InN in the P63mc structure containing 4.5×10²⁰ tin impurities per cubic centimeter on 1.39% of the indium lattice positions, neutral dopants in a periodic supercell, undoped r2SCAN lattice parameters, without SOC by LAK on r2SCAN geometries (remark: the same calculation in HSE06 missed its lab check) → Fermi level above the valence band edge 1.506 eV, rise of the absorption edge 1.263 eV, optical effective mass of the electrons 0.326 m_e, unscreened plasma energy 1.37 eV